Simulation summary

When a Cl atom (no bond to the surface; accepting 5 H bonds from N) of reacted HCl (split into Cl (with no bond to the surface) and H (on N)) on GaN(10-10), with one NH2 on each top Ga and one H on each top N (coverage 1.01 per nm²) is calculated with r2SCAN ΔSCF on r2SCAN+rVV10 geometries (remark: its lab check passed, but had no case like this; other products may be lower), the BE(Cl 2p3/2) relative to E_vac of the surface prior to adsorption (single-line experimental calibration) is 201.36 eV. We ran PBEsol ΔSCF on r2SCAN+rVV10 geometries on a Cl atom (bonded to 2 Ga of the surface) of the adsorbed product of the step TiCl4 → TiCl3* + Cl* on clean β-Ga2O3(010) surface (0.73 nm⁻² coverage) (remark: its lab check passed, but had no case like this; the surface is metastable, as it has a lower form; the product may have lower forms) and found that its BE(Cl 2p3/2) relative to E_vac of the surface prior to adsorption (single-line experimental calibration) is 205.34 eV. When a Cl atom (bonded to 4 Cu of the surface) of reacted HCl (split into Cl (on Cu) and H (on Cu)) on adsorbate-free Cu (100) facet (0.99 nm⁻² coverage) is calculated with RPBE ΔSCF on r2SCAN+rVV10 geometries (remark: other products may be lower), the Cl 2p3/2 binding energy (referenced to the Fermi level, calibrated to one measured line) is 198.73 eV. We ran r2SCAN ΔSCF on r2SCAN+rVV10 geometries on a Cl atom (bonded to Ta; Cl-Ta 2.29 Å; one of 2 alike) of intact adsorbed TaCl5 on monoclinic HfO2(-111) fluorinated to 18.3 F atoms/nm² (0.76 nm⁻² coverage) (remark: its lab check passed, but had no case like this; the surface is metastable, as it has a lower form; partly dissociated, with a bond stretched by over 18%; a bond of the surface opens) and found that its BE(Cl 2p3/2) relative to E_vac of the surface prior to adsorption (single-line experimental calibration) is 205.86 eV. When a Cl atom (in Cl3Ti; bonded to Ti, and to 2 W of the surface) of the adsorbed product of the step TiCl4 → TiCl3* + Cl* on O(2×1)/W(110) with threefold-hollow adsorption at θ_O = 0.5 (0.88 nm⁻² coverage) is calculated with RPBE ΔSCF on r2SCAN+rVV10 geometries (remark: its lab check passed, but had no case like this; the product may have lower forms), the Cl 2p3/2 binding energy (referenced to the Fermi level, calibrated to one measured line) is 198.88 eV. We ran PBEsol ΔSCF on r2SCAN+rVV10 geometries on a Cl atom (bonded to Cl, and to Zr of the surface; accepting an H bond from O) of intact adsorbed Cl2 on monoclinic ZrO2(-111) hydroxylated to 4.5 bridged OH groups/nm² (0.75 nm⁻² coverage) (remark: its lab check passed, but had no case like this; at best metastable, as a reacted form is lower; a bond of the surface opens; less sure, as electrons probably drifted into a level that the hole pulls down) and found that its BE(Cl 2p3/2) relative to E_vac of the surface prior to adsorption (single-line experimental calibration) is 203.49 eV. We ran PBEsol ΔSCF on r2SCAN+rVV10 geometries on a Cl atom (bonded to Ta, and to Ti of the surface; one of 2 alike) of intact adsorbed TaCl5 on bare anatase TiO2(101) (coverage 0.86 per nm²) (remark: its lab check passed, but had no case like this) and found that its BE(Cl 2p3/2) relative to E_vac of the surface prior to adsorption (single-line experimental calibration) is 203.95 eV. When a Cl atom (bonded to In, and to Ir of the surface; one of 2 alike) of intact adsorbed InCl3 on adsorbate-free Ir (111) facet (0.98 nm⁻² coverage) is calculated with PBEsol ΔSCF on r2SCAN+rVV10 geometries (remark: its lab check passed, but had no case like this; at best metastable, as a reacted form is lower), the Cl 2p3/2 binding energy (referenced to the Fermi level, calibrated to one measured line) is 197.90 eV. We ran r2SCAN ΔSCF on r2SCAN+rVV10 geometries on a surface Cl atom (bonded to Al of the adsorbate; 0.9 Å above the adsorbate-free surface's top heavy atom) beside reacted Al(NMe2)3 (turned into C6H18AlClN3 (with Cl from the slab, on Si)) on Cl-terminated Si(100)-(2×1) (one Cl per dimer atom) (0.85 nm⁻² coverage) (remark: its lab check passed, but had no case like this; other products may be lower) and found that its BE(Cl 2p3/2) relative to E_vac of the surface prior to adsorption (single-line experimental calibration) is 203.55 eV. We ran PBEsol ΔSCF on r2SCAN+rVV10 geometries on a Cl atom (in C2H3Cl2HfO2; bonded to Hf; one of 2 alike) of the adsorbed product of the step O-HfCl3* + AcOH → O-HfCl2(OAc)* + HCl (earlier: HfCl4 binds at O-H and loses Cl as HCl) on SiO2(101) (α-cristobalite, single SiOH: 4.9 nm⁻²) (0.61 nm⁻² coverage) (remark: its lab check passed, but had no case like this; the product may have lower forms) and found that its BE(Cl 2p3/2) relative to E_vac of the surface prior to adsorption (single-line experimental calibration) is 204.77 eV. When a Cl atom (bonded to Ti, and to Al of the surface; one of 2 alike) of intact adsorbed TiCl4 on F-covered AlN(0001) (3 F per 4 topmost Al) (1.00 nm⁻² coverage) is calculated with PBEsol ΔSCF on r2SCAN+rVV10 geometries (remark: its lab check passed, but had no case like this; the slab has an unscreened polarization field; the slab's own field lowers the top's lines by roughly 0.55 eV against the substrate's; a bond of the surface opens), the BE(Cl 2p3/2) relative to E_vac of the surface prior to adsorption (single-line experimental calibration) is 205.50 eV. We ran RPBE ΔSCF on r2SCAN+rVV10 geometries on a Cl atom (bonded to Ti of the surface; one of 2 alike) of intact adsorbed GaCl3 on bare TiN(100) (coverage 0.86 per nm²) (remark: its lab check passed, but had no case like this; partly dissociated, with a bond stretched by over 18%; at best metastable, as a reacted form is lower) and found that its Cl 2p3/2 binding energy (referenced to the Fermi level, calibrated to one measured line) is 198.15 eV. We ran RPBE ΔSCF on r2SCAN+rVV10 geometries on a Cl atom (bonded to W; one of 2 alike) of intact adsorbed WCl5 on Ru(0001)-(2×2) with 0.25 ML of O in hcp sites (0.99 nm⁻² coverage) (remark: its lab check passed, but had no case like this) and found that its Cl 2p3/2 binding energy (referenced to the Fermi level, calibrated to one measured line) is 197.58 eV. When a Cl atom (bonded to 3 Co of the surface) of the adsorbed product of the step BCl3 → BCl2* + Cl* on adsorbate-free Co (0001) facet (1.19 nm⁻² coverage) is calculated with r2SCAN ΔSCF on r2SCAN+rVV10 geometries (remark: its lab check passed, but had no case like this; the product may have lower forms), the Cl 2p3/2 binding energy (referenced to the Fermi level, calibrated to one measured line) is 198.68 eV. When a Cl atom (in Cl3Ti; bonded to Ti, and to Al of the surface; one of 2 alike) of the adsorbed product of the step TiCl4 → TiCl3* + Cl* on bare Al(111) (coverage 0.91 per nm²) is calculated with PBEsol ΔSCF on r2SCAN+rVV10 geometries (remark: its lab check passed, but had no case like this; the product may have lower forms), the Cl 2p3/2 binding energy (referenced to the Fermi level, calibrated to one measured line) is 199.01 eV. When a Cl atom (bonded to Al, and to 2 Mo of the surface) of intact adsorbed AlMeCl2 on adsorbate-free Mo (110) facet (0.89 nm⁻² coverage) is calculated with PBEsol ΔSCF on r2SCAN+rVV10 geometries (remark: its lab check passed, but had no case like this; at best metastable, as a reacted form is lower), the Cl 2p3/2 binding energy (referenced to the Fermi level, calibrated to one measured line) is 199.36 eV.